According to mBJ, CsIF6 (cesium hexafluoroiodate(V)) [R-3] ((10-10) in-plane biaxial strain of +2%, no out-of-plane cell relaxation) has a theoretical smallest direct gap of 4.806 eV.
At the r²SCAN level, ordered Zr0.5Ti0.5PtSi [P-4m2] ((100) in-plane biaxial strain of -2.4%) shows a theoretical smallest direct gap of 1.268 eV.